First-principles data

Task: estimate the scalar-relativistic MP2 result for an isolated N⁰–Zr⁰ atom pair (lowest-energy electronic solution found, classical scattering integral over the repulsive part of the pair potential, energy as ECM) (remark: not checked against measurements; less sure, as one determinant describes the pair poorly).
Answer: momentum-transfer cross section at 100 eV 2.50 Å², momentum-transfer cross section at 300 eV 1.53 Å² and momentum-transfer cross section at 1000 eV 0.730 Å²